| crystal | space group | case | theory | remark | result |
|---|---|---|---|---|---|
| Ca/Ge co-substituted wurtzite AlN with cation-site fractions of 4.17% Ca and 4.17% Ge | - | fully relaxed, single Al44Ca2Ge2N48 SQS | r2SCAN+rVV10 | not checked against measurements | lattice constant a 3.131 Å; lattice constant c 5.012 Å |
| rutile TiO2 with 1 Be for Ti and 2 Ta for Ti in 8 formula units | - | lowest arrangement found, stress-free, space group Cm, the ideal rutile cell's axes a ≤ b | LDA | not checked against measurements; the rutile cell is partly reconstructed | lattice constant a 4.574 Å; lattice constant b 4.697 Å; lattice constant c 2.914 Å; volume per formula unit 31.30 Å³ |
| layered hexagonal GaN doped with 33.3 cat% Y, held flat | - | fully relaxed, single Ga32Y16N48 SQS | PBEsol | not checked against measurements | lattice constant a 3.541 Å; lattice constant c 4.769 Å |
| intermetallic BaRu3Sn6 | Cmcm, No. 63 | unit cell chosen so that c < a < b | r2SCAN | - | lattice constant a 8.139 Å; lattice constant b 26.328 Å; lattice constant c 4.468 Å |
| 180° domain boundary on (10-10) in wurtzite Al0.500Sc0.250Y0.250N | - | IDB* boundary (zigzag), random-alloy model with 216 sites, one configuration only | r2SCAN+rVV10 | - | lattice constant a (of a single domain) 3.412 Å; lattice constant c (of a single domain) 5.106 Å |
| HfO2 (polar orthorhombic, No. 29) doped with Gd and Ta on 6.25% and 6.25% of the cation sites respectively | - | fully relaxed, single Hf28Gd2Ta2O64 SQS | r2SCAN | not checked against measurements | lattice constant a 5.260 Å; lattice constant b 5.050 Å; lattice constant c 5.076 Å |
| rs-Al0.75Sc0.25N with 4.17 cation% Lu | - | fully relaxed, single Al34Sc12Lu2N48 SQS | r2SCAN | not checked against measurements | lattice constant a 4.212 Å |
| polar o-Hf0.5Zr0.5O2 with 3.12% of the cations replaced by Mg and 1.56% of the O sites left vacant as compensation | - | (111) growth plane, +1% biaxial strain, disorder represented by a single quasi-random Zr16Hf15MgO63 supercell | LDA | not checked against measurements | lattice constant a 5.211 Å; lattice constant b 5.022 Å; lattice constant c 5.037 Å |
| polar o-HfO2 with 6.25% of the cations replaced by In and 1.56% of the O sites left vacant as compensation | - | (111) growth plane, -2% biaxial strain, disorder represented by a single quasi-random Hf30In2O63 supercell | LDA | not checked against measurements | lattice constant a 5.146 Å; lattice constant b 4.953 Å; lattice constant c 4.987 Å |
| Si | Fd-3m | under a constant hydrostatic tension of 2 GPa | r2SCAN | - | lattice constant a 5.479 Å |
| Sr/Ti co-substituted wurtzite GaN with cation-site fractions of 4.17% Sr and 4.17% Ti | - | fully relaxed, single Ga44Sr2Ti2N48 SQS | LDA | not checked against measurements | lattice constant a 3.189 Å; lattice constant c 5.172 Å |
| Ge-doped layered hexagonal Al0.75Sc0.25N with charge-compensating cation vacancies (Ge on 6.25%, vacancies on 2.08% of cation sites), layers held flat | - | fully relaxed, single Al32Sc12Ge3N48 SQS | LDA | not checked against measurements | lattice constant a 3.376 Å; lattice constant c 4.226 Å |
| polar orthorhombic (Pca21) HfO2 with La on 6.25% of the cation sites, Sc on 6.25% of the cation sites and compensating vacancies on 3.12% of the O sites | - | stress-free, one quasi-random Hf28La2Sc2O62 cell | HSE06 | not checked against measurements | lattice constant a 5.265 Å; lattice constant b 5.054 Å; lattice constant c 5.113 Å |
| perovskite-type SrTiO3 co-doped on the Sr sublattice with 1 La and 1 Na per 4 formula units | - | lowest-energy configuration found, zero stress, space group P1, pseudocubic axes with a ≤ b ≤ c | PBEsol | not checked against measurements | lattice constant a 3.861 Å; lattice constant b 3.864 Å; lattice constant c 3.892 Å; volume per formula unit 58.08 Å³; mean bond angle at the anions that join octahedra 165.9 degrees |
| Ca/Zr co-substituted wurtzite AlN with cation-site fractions of 8.33% Ca and 8.33% Zr | - | fully relaxed, single Al40Ca4Zr4N48 SQS | r2SCAN+rVV10 | not checked against measurements | lattice constant a 3.207 Å; lattice constant c 5.048 Å |
| zinc blende ZnO doped with 41.7% Cd on the cation sites | - | fully relaxed, single Zn28Cd20O48 SQS | LDA | not checked against measurements | lattice constant a 4.689 Å |
| perovskite SrTiO3 with 1 La for Sr and 1 Al for Ti in 4 formula units | - | lowest arrangement found, (110) film at -2% biaxial strain, space group Pm, pseudocubic axes a ≤ b | r2SCAN+rVV10 | not checked against measurements; for one orientation of the dopants; its symmetry isn't settled | lattice constant a 3.856 Å; lattice constant b 3.856 Å; lattice constant c 3.788 Å; volume per formula unit 56.29 Å³; mean bond angle at the anions that join octahedra 169.5 degrees; largest deviation of a cell angle from 90° 2.0 degrees |
| rutile TiO2 with 2 La for Ti and 1 Mo for Ti in 8 formula units | - | lowest arrangement found, stress-free, space group P1, the ideal rutile cell's axes a ≤ b | r2SCAN+rVV10 | not checked against measurements; the rutile cell is partly reconstructed | lattice constant a 4.981 Å; lattice constant b 5.037 Å; lattice constant c 3.260 Å; volume per formula unit 39.52 Å³; largest deviation of a cell angle from 90° 11.1 degrees |
| polar o-Hf0.5Zr0.5O2 with 6.25% of the cations replaced by Ca and 3.12% of the O sites left vacant as compensation | - | (001) growth plane, +2% biaxial strain, disorder represented by a single quasi-random Hf15Zr15Ca2O62 supercell | r2SCAN | not checked against measurements | lattice constant a 5.378 Å; lattice constant b 5.158 Å; lattice constant c 5.060 Å |
| Zr-doped rutile TiO2 (1 Zr replacing Ti in 8 formula units) | - | (110)-oriented film, in-plane lattice fixed to that of MoO2, space group Cm (No. 8), axes as in undistorted rutile, chosen so that a ≤ b | r2SCAN+rVV10 | not checked against measurements; for one orientation of the dopants | lattice constant a 4.781 Å; lattice constant b 4.781 Å; lattice constant c 2.781 Å; volume per formula unit 31.75 Å³; largest deviation of a cell angle from 90° 2.3 degrees |
| Ru | P63/mmc, No. 194 | - | RPBE | - | lattice constant a 2.735 Å; lattice constant c 4.311 Å |
| layered hexagonal polymorph of Al0.67Sc0.33N (kept unbuckled) with zinc on 12.5% of the metal sites and 4.17% of the nitrogen sites vacant for charge balance | - | fully relaxed, single Al26Sc16Zn6N46 SQS | r2SCAN+rVV10 | not checked against measurements | lattice constant a 3.464 Å; lattice constant c 4.293 Å |
| 180° domain boundary on (10-10) in wurtzite Al0.574Zn0.213Hf0.213N | - | IDB* boundary (zigzag), random-alloy model with 216 sites, one configuration only | r2SCAN+rVV10 | - | lattice constant a (of a single domain) 3.242 Å; lattice constant c (of a single domain) 5.082 Å |
| rock salt AlN with Ca on 16.7% of the cation sites and Si on 16.7% of the cation sites | - | stress-free, one quasi-random Al32Ca8Si8N48 cell | r2SCAN | not checked against measurements | lattice constant a 4.268 Å |
| zinc blende Al0.75Sc0.25N doped with 12.5% Y on the cation sites | - | fully relaxed, single Al30Sc12Y6N48 SQS | r2SCAN | not checked against measurements | lattice constant a 4.602 Å |
| wurtzite GaN with Zn on 33.3% of the cation sites and Ta on 16.7% of the cation sites | - | stress-free, one quasi-random Ga24Zn16Ta8N48 cell | PBEsol | not checked against measurements | lattice constant a 3.260 Å; lattice constant c 5.210 Å |
| polar orthorhombic (Pca21) ZrO2 with Y on 6.25% of the cation sites and Ta on 6.25% of the cation sites | - | (001) film at 0% biaxial strain, one quasi-random Zr28Y2Ta2O64 cell | r2SCAN | not checked against measurements | lattice constant a 5.290 Å; lattice constant b 5.080 Å; lattice constant c 5.106 Å |
| layered hexagonal (held flat) AlN with Yb on 8.33% of the cation sites | - | stress-free, one quasi-random Al44Yb4N48 cell | r2SCAN | not checked against measurements | lattice constant a 3.346 Å; lattice constant c 4.228 Å |
| a (100) superlattice of rutile TiO2 and SiO2 | - | 1 and 3 cation planes in turn, stress-free, space group P2/m, the ideal rutile cell's axes | LDA | not checked against measurements | lattice constant a 4.300 Å; lattice constant b 4.261 Å; lattice constant c 2.718 Å; volume per formula unit 24.90 Å³ |
| wurtzite-structure Al0.75Sc0.25N with 18.8% cation-site occupancy by silicon and 6.25% charge-compensating metal-site vacancies | - | fully relaxed, single Al24Sc12Si9N48 SQS | LDA | not checked against measurements | lattice constant a 3.210 Å; lattice constant c 4.777 Å |
| (Zn, Ta) co-doped layered hexagonal AlN with 4.17% Zn and 2.08% Ta on the cation sites, layers held flat | - | fully relaxed, single Al45Zn2TaN48 SQS | r2SCAN+rVV10 | not checked against measurements | lattice constant a 3.301 Å; lattice constant c 4.173 Å |
| polar o-Hf0.5Zr0.5O2 with 3.12% of the cations replaced by Be and 1.56% of the O sites left vacant as compensation | - | (111) growth plane, +2% biaxial strain, disorder represented by a single quasi-random Zr16Hf15BeO63 supercell | PBEsol | not checked against measurements | lattice constant a 5.273 Å; lattice constant b 5.081 Å; lattice constant c 5.099 Å |